Q: What does DFT (PBEsol) give for ZrHfB (P21/m, no. 11) (P21/m ordering, 64% unlike pairs)?
A: The ΔE_f is -0.52 eV per atom.

Q: What does DFT (PBEsol) give for TiZrSi (I4/mmm, no. 139)?
A: The ΔE_f is -0.83 eV per atom.

Task: estimate the DFT (PBEsol) result for Zn2CdMg2O5 (I-4m2, no. 119).
Answer: ΔE_f -1.87 eV per atom

Task: estimate the DFT (r2SCAN) result for SnAg8 (I4/mmm, no. 139).
Answer: ΔE_f 0.01 eV per atom

Q: What does DFT (PBEsol) give for Mg3Y2Co2 (C2/m)?
A: The ΔE_f is -0.11 eV per atom.

Q: What does DFT (LDA) give for AlK3F6 (R-3, no. 148)?
A: The ΔE_f is -3.39 eV per atom.
When AlK3F6 (I41/a) is measured, the formation enthalpy is -795 kcal/mol, or -3.45 eV/atom (298 K).

Task: estimate the DFT (LDA) result for Pt2Ti2S6TeSe (P1, no. 1) (remark: doubtful: it includes the strain energy of another functional's geometry).
Answer: ΔE_f -0.99 eV per atom

Task: estimate the r2SCAN+SOC result for BaAg2ZnSb (Imm2).
Answer: ΔE_f -0.39 eV per atom

Task: estimate the PET-OMat-S (machine-learned potential) result for NiCu2 (P-3m1).
Answer: ΔE_f 0.00 eV per atom

Q: What does MACE-MPA-0 (machine-learned potential) give for Cu2MoTi5 (I4/mmm, no. 139)?
A: The ΔE_f is -0.08 eV per atom.

Q: What does DFT (r2SCAN) give for AlGa5P4Sb2 (Pmm2, no. 25)?
A: The ΔE_f is -0.40 eV per atom.

Task: estimate the RPA@r2SCAN result for NaN3 (R-3m) (remark: doubtful: it includes the strain energy of another functional's geometry).
Answer: ΔE_f 0.02 eV per atom
When it is measured, the formation enthalpy is 21.71 kJ/mol (298 K).